DFT results

Q: What does PBE give for CoTe [P63/mmc]?
A: The near-Fermi-level density of states (DOS, window half-width ≈ 0.2 eV) is 0.808 states/eV per atom and the mean Fermi velocity ⟨v<sub>F</sub>⟩ is 3.843 10⁵ m/s.

Q: What does r2SCAN give for Li2PdGa [F-43m]?
A: The near-Fermi-level density of states (DOS, window half-width ≈ 0.2 eV) is 0.339 states/eV per atom and the mean Fermi velocity ⟨v<sub>F</sub>⟩ is 9.105 10⁵ m/s.

Task: estimate the PW91 result for a (100)-oriented tetragonal Li<sub>2</sub>Ca surface [I4/mmm, #139] (13.3 Å slab).
Answer: near-Fermi-level density of states (DOS, window half-width ≈ 0.2 eV) 0.767 states/eV per atom

Q: What does r2SCAN give for the (100) surface of Ti4NbN5 [I4/m] (6.8 Å film)?
A: The near-Fermi-level density of states (DOS, window half-width ≈ 0.2 eV) is 0.458 states/eV per atom.

Q: What does r2SCAN give for hcp Sc [P63/mmc]?
A: The near-Fermi-level density of states (DOS, window half-width ≈ 0.2 eV) is 1.900 states/eV per atom.

Q: What does r2SCAN+rVV10 give for a 2D form of monoclinic SnZrS<sub>2</sub>Se<sub>2</sub> [Pm, #6] (3 layers thick)?
A: The near-Fermi-level density of states (DOS, window half-width ≈ 0.2 eV) is 0.122 states/eV per atom.

Q: What does rev-vdW-DF2 give for a 2D form of rhombohedral Bi<sub>2</sub>MnP<sub>2</sub>I<sub>2</sub> [R-3m, #166] (1L nanosheet) (remark: doubtful)?
A: The near-Fermi-level density of states (DOS, window half-width ≈ 0.2 eV) is 0.139 states/eV per atom and the spin polarization P close to the Fermi level is -13.92 %.

Task: estimate the PBEsol result for a (11-20)-oriented hexagonal ZrNbN<sub>2</sub> surface [P-6m2, #187] (4.6 Å slab).
Answer: near-Fermi-level density of states (DOS, window half-width ≈ 0.2 eV) 0.780 states/eV per atom

Task: estimate the r2SCAN+SOC result for a thin film exposing the (0001) face of Cd<sub>3</sub>Th (approximately 10 Å thick).
Answer: near-Fermi-level density of states (DOS, window half-width ≈ 0.2 eV) 0.609 states/eV per atom

Task: estimate the PBE result for trigonal Al<sub>3</sub>Cu [P-3m1, #164].
Answer: near-Fermi-level density of states (DOS, window half-width ≈ 0.2 eV) 0.326 states/eV per atom and mean Fermi velocity ⟨v<sub>F</sub>⟩ 10.05 10⁵ m/s

Task: estimate the PBE result for a (11-20)-oriented hexagonal CuCo surface [P-6m2, #187] (4.9 Å slab).
Answer: near-Fermi-level density of states (DOS, window half-width ≈ 0.2 eV) 1.064 states/eV per atom, spin polarization P close to the Fermi level -68.70 % and maximum spin magnetic moment on a single atom 1.803 μ_B

Q: What does PBE give for the (100) face of cuprostibite (Cu<sub>2</sub>Sb) (6.1 Å slab)?
A: The near-Fermi-level density of states (DOS, window half-width ≈ 0.2 eV) is 0.626 states/eV per atom.

Task: estimate the PBEsol+D3(BJ) result for Ca2Au2Pb [P4/mbm].
Answer: near-Fermi-level density of states (DOS, window half-width ≈ 0.2 eV) 0.387 states/eV per atom

Q: What does RPBE give for rhombohedral Cu<sub>3</sub>InO<sub>2</sub> [R-3m, #166]?
A: The near-Fermi-level density of states (DOS, window half-width ≈ 0.2 eV) is 0.086 states/eV per atom.

Q: What does PBE give for the (10-10) surface of Sc2Pb [P63/mmc] (17.8 Å film)?
A: The near-Fermi-level density of states (DOS, window half-width ≈ 0.2 eV) is 1.639 states/eV per atom.

Q: What does PW91 give for a (100)-oriented orthorhombic TiGeSi surface [Fdd2, #43] (4.9 Å slab)?
A: The near-Fermi-level density of states (DOS, window half-width ≈ 0.2 eV) is 0.514 states/eV per atom.